Calculated properties

We ran r2SCAN with semicore states on an O atom (bonded to 1 In, 1 Ga and 2 Zn at 1.87 to 2.24 Å) in a-InGaZnO4 (cooling rate 3 K/ps) (non-defective cell, melt-quench realization 3) (remark: such values missed their lab check; a learned potential made the glass) and found that its ¹⁷O QCC (C_Q) is -3.47 MHz.